Computed values

Compound & Symmetry & Functional & Calculated VBM–CBM gap [eV] \\
\hline
cubic double perovskite Sr₂MnWO₆ & Fm-3m, no. 225 & HSE12s & 2.68 \\